At the PET-MAD-S 1.6+D3(BJ) (machine-learned potential) level, LuInCl₆ (space group C2/c) shows a cell volume per atom of 27.4 Å3/atom.
At the SevenNet-0 (machine-learned potential) level, Zn4S2SeTe (space group P4/mmm) shows a cell volume per atom of 19.4 Å3/atom.
According to BEEF-vdW, H4CoO2F2 (space group C2/m) has a cell volume per atom of 9.2 Å3/atom.
According to PET-OMat-S (machine-learned potential), AuCuNiSn (space group Ama2) has a cell volume per atom of 15.4 Å3/atom.
According to LDA, Ni₃In (space group Pm-3m) has a cell volume per atom of 12.2 Å3/atom.
According to HSE06, Sr2HfPtO6 (space group Fm-3m) has a cell volume per atom of 12.9 Å3/atom.
According to EAM (force field), TiTaNiCu2 (space group P4/nmm) (-2.4% biaxial strain in the (110) plane) (remark: doubtful: it relaxed to a cell whose proportions differ from the given one's by over 8%) has a cell volume per atom of 13.6 Å3/atom.
At the HSE06 level, NpIr₂Si₂ (space group P4/nmm) (remark: not the ground state) shows a cell volume per atom of 16.7 Å3/atom.
According to SevenNet-0 (machine-learned potential), Be₃Zn₃Se₅Te (space group P3m1) has a cell volume per atom of 21.4 Å3/atom.
At the PET-OMat-S (machine-learned potential) level, Sc₂IrNi₂Pt (space group P1) shows a cell volume per atom of 15.4 Å3/atom.
At the PBEsol level, Ti₂FePt₉ (space group P4/mmm) (remark: not the ground state) shows a cell volume per atom of 14.7 Å3/atom.
At the HSE06 level, Na₂InGaTe₄ (space group Amm2) shows a cell volume per atom of 36.2 Å3/atom.